DFT results

formula	space group	system	measured	functional	remark	result
La7Bi2SbN2	I4/mmm	As dopant on a Bi site, 1 in 4	-	DFT-r2SCAN	-	average DOS within approximately ±0.4 eV of the Fermi level 0.732 states/eV per atom
Zr2TiC3	I4/mmm	W dopant on a Ti site, 1 in 5	-	DFT-r2SCAN	-	average DOS within approximately ±0.4 eV of the Fermi level 0.190 states/eV per atom
(11-20) Au3Cu surface	R-3m	4.3 Å film	bulk Au3Cu (ordered L1_2, Pm-3m): band gap = 0 eV (metallic, no gap)	DFT-HSE06	-	computed band gap 0.00 eV
Hf4Zr3Ti3CuRh	R3m	-	-	DFT-PBEsol	-	ΔEf -0.10 eV/atom
Ca2MgSbBi	Cmc21	-	-	optB88-vdW	doubtful: it includes the strain energy of another functional's geometry	ΔEf -0.92 eV/atom
ZrCoSi	Pnma	-	-	r2SCAN+rVV10	-	atomic volume 14.5 Å³ per atom
Ti2NbSi2	P4/mbm	Mn dopant on a Ti site, 1 in 12	-	DFT-r2SCAN	-	cell parameter a 6.691 Å; c-axis length 3.413 Å; average distance from the dopant site to its 6 nearest neighbors 2.580 Å; change in cell volume per atom -0.399 %
AuBi	-	(10-10) thin film, about 12 Å thick, with Sb for the outermost Bi	-	DFT-r2SCAN	doubtful	average DOS within approximately ±0.2 eV of the Fermi level 0.378 states/eV per atom